DFT results

triclinic C₂₂H₄F₈O₂ (space group P1̄, no. 2) / r2SCAN+rVV10 / EFG tensor eigenvalue V_zz for O: -17.6 ×10²¹ V/m² / EFG asymmetry parameter η at the O site: 0.20 / O quadrupolar coupling magnitude: 10.9 MHz / position of the highest-frequency peak in the oxygen NQR spectrum: 3.25 MHz
NiRhGe2 (space group Pmn21) / r2SCAN meta-GGA / interband part of Im ε(ω) at a photon energy of 3 eV: 16 / interband part of Im ε(ω) at a photon energy of 5 eV: 13
cubic CaMgAgZn (space group F4̄3m, no. 216) / r2SCAN meta-GGA / interband part of Im ε(ω) at a photon energy of 0.5 eV: 93 / interband part of Im ε(ω) at a photon energy of 0.75 eV: 75 / interband part of Im ε(ω) at a photon energy of 1 eV: 30 / interband part of Im ε(ω) at a photon energy of 1.25 eV: 14 / interband part of Im ε(ω) at a photon energy of 1.5 eV: 8.5 / interband part of Im ε(ω) at a photon energy of 2 eV: 4.5
trigonal RbYVCl₆ (space group P3̄1c, no. 163) / r2SCAN+U+rVV10 / EFG tensor eigenvalue V_zz for V: -0.15 ×10²¹ V/m² / EFG asymmetry parameter η at the V site: 0.00 / V quadrupolar coupling magnitude: 0.188 MHz / position of the highest-frequency peak in the vanadium NQR spectrum: 0.040 MHz / EFG tensor eigenvalue V_zz for Cl: -5.12 ×10²¹ V/m² / EFG asymmetry parameter η at the Cl site: 0.64
monoclinic Ca₃Pd₇Si₄ (space group C2/m, no. 12) / r2SCAN meta-GGA / abs. cross section per particle volume (small sphere in water, 400–700 nm): 22 μm²/μm³ / abs. cross section per particle volume (small sphere in water, 700–1350 nm): 5.5 μm²/μm³
NaCa2PuO6 (space group P21/c) / r2SCAN shifted to the HSE06 gap / refractive index in the long-wavelength limit: 2.06 / clamped-ion dielectric permittivity ε(∞): 4.26 / index of refraction n for 589 nm light: 2.15 / Δn (long-wavelength limit): 0.037 / refractive-index anisotropy at 589 nm: 0.042 / V-number: 15
monoclinic RbK₅H₆ (space group C2/m, no. 12) / r2SCAN shifted to the HSE06 gap / refractive index in the long-wavelength limit: 1.58 / clamped-ion dielectric permittivity ε(∞): 2.51 / index of refraction n for 589 nm light: 1.63 / Δn (long-wavelength limit): 0.000 / refractive-index anisotropy at 589 nm: 0.000 / V-number: 18
orthorhombic Y₃Mg₉Ag₂ (space group Immm, no. 71) / r2SCAN meta-GGA / enthalpy of formation: -0.10 eV per atom
trigonal Cs₂SnAs₂O₆ (space group P3̄m1, no. 164) / r2SCAN meta-GGA / avg. Bader vol. (Cs): 33.3 Å^3 / avg. Bader vol. (Sn): 10.3 Å^3 / avg. Bader vol. (As): 13.6 Å^3 / avg. Bader vol. (O): 15.3 Å^3
MgHfIn2 (space group P4/mmm) / r2SCAN meta-GGA / G: 50.5 GPa / modulus of elasticity: 126 GPa / Poisson's ratio σ: 0.24 / crystal density: 8.49 g/cc / K: 81.8 GPa / universal elastic anisotropy index: 0.02
triclinic C₆H₂₀CoN₂O₁₂ (space group P1̄, no. 2) / r2SCAN+U+rVV10 shifted to the HSE06 gap / refractive index in the long-wavelength limit: 1.59 / clamped-ion dielectric permittivity ε(∞): 2.54 / index of refraction n for 589 nm light: 1.61 / Δn (long-wavelength limit): 0.169 / refractive-index anisotropy at 589 nm: 0.179 / V-number: 54
orthorhombic Zr₃TaSi₂ (space group Fmm2, no. 42) / r2SCAN meta-GGA / abs. cross section per particle volume (small sphere in water, 400–700 nm): 13 μm²/μm³ / abs. cross section per particle volume (small sphere in water, 700–1350 nm): 4.3 μm²/μm³
Zr2PdPtCu2In2 (space group P-4m2) / r2SCAN meta-GGA / closest Cu–In contact distance: 2.80 angstrom / closest Pd–In contact distance: 2.80 angstrom / closest Zr–Cu contact distance: 2.80 angstrom / closest Zr–Pt contact distance: 2.80 angstrom
Rb2InWF6 (space group Fm-3m) / HSE06 hybrid DFT / calculated lowest direct bandgap: 3.14 eV
Hg5Sb2Br5 (space group P-1) / r2SCAN+rVV10 / density of states at the Fermi energy including spin-orbit interaction: 0.12 per eV per atom
tetragonal Ba₂In₄GaGe₃ (space group P4̄m2, no. 115) / r2SCAN meta-GGA / interband part of Im ε(ω) at a photon energy of 0.5 eV: 40 / interband part of Im ε(ω) at a photon energy of 0.75 eV: 29 / interband part of Im ε(ω) at a photon energy of 1 eV: 27 / interband part of Im ε(ω) at a photon energy of 1.25 eV: 23 / interband part of Im ε(ω) at a photon energy of 1.5 eV: 23 / interband part of Im ε(ω) at a photon energy of 2 eV: 24
orthorhombic La₃WC₃ (space group Cmcm, no. 63) / r2SCAN meta-GGA / C11: 152 GPa / C12: 70.2 GPa / C13: 57.6 GPa / C22: 140 GPa / C23: 53.9 GPa / C33: 198 GPa
monoclinic SrAg₂CrF₈ (space group P2/m, no. 10) / r2SCAN+U / magnetization M: 0.17 Bohr magnetons per atom
tetragonal Nb₄ZnB (space group P4/mcc, no. 124) / r2SCAN meta-GGA / enthalpy of formation: -0.31 eV per atom
hexagonal Mg₃Rh₃CuGa₂ (space group P6̄2m, no. 189) / r2SCAN meta-GGA / n(Rh 4d) per atom summed over filled states: 8.6 / mean energy of the filled rhodium 4d states measured from the Fermi level: -2.33 eV / n(Cu 3d) per atom summed over filled states: 9.9 / mean energy of the filled copper 3d states measured from the Fermi level: -3.33 eV / n(Ga 4s) per atom summed over filled states: 1.2 / mean energy of the filled gallium 4s states measured from the Fermi level: -7.21 eV
monoclinic La₄Ni₂Ag₅ (space group P2/m, no. 10) / r2SCAN meta-GGA / interband part of Im ε(ω) at a photon energy of 0.5 eV: 76 / interband part of Im ε(ω) at a photon energy of 0.75 eV: 43 / interband part of Im ε(ω) at a photon energy of 1 eV: 34 / interband part of Im ε(ω) at a photon energy of 1.25 eV: 26 / interband part of Im ε(ω) at a photon energy of 1.5 eV: 21 / interband part of Im ε(ω) at a photon energy of 2 eV: 15
tetragonal MnPa₂MoO₈ (space group I4̄m2, no. 119) / r2SCAN+U shifted to the HSE06 gap / refractive index for 589 nm light polarised normal to the c axis: 2.40 / refractive index n in the crystallographic c direction at λ = 589 nm: 2.41
Hf4SnSi (space group P4/mcc) / r2SCAN meta-GGA / n(Hf 5d) per atom summed over filled states: 3.1 / mean energy of the filled hafnium 5d states measured from the Fermi level: -1.60 eV / n(Sn 5s) per atom summed over filled states: 1.2 / mean energy of the filled tin 5s states measured from the Fermi level: -8.30 eV / n(Sn 5p) per atom summed over filled states: 3.0 / mean energy of the filled tin 5p states measured from the Fermi level: -3.35 eV
K3TiF6 (space group P-1) / r2SCAN+U shifted to the HSE06 gap / RI at 589 nm (vibration direction 56° from a): 1.43 / refractive index at 589 nm in a direction 39° from the b axis: 1.43 / 589 nm refractive index for polarization 30° off the c-axis: 1.44